When an In vacancy near the interface of Al2O3 on In0.5Ga0.5As(110) (2.6 Å into the In0.5Ga0.5As from interface 2, the lower (110) face of In0.5Ga0.5As against Al2O3, at a site bonded to 4 As, Fermi level at the VBM of In0.5Ga0.5As, against tetragonal In) is calculated with r2SCAN meta-GGA (remark: one site in one model; includes a wider rearrangement of the stack; the defect moves or rebonds away from this site; a charge may be bound only by the small cell; an unsure charge correction; not checked against measurements), the formation energy for a defect charge of -3 is 2.32 eV.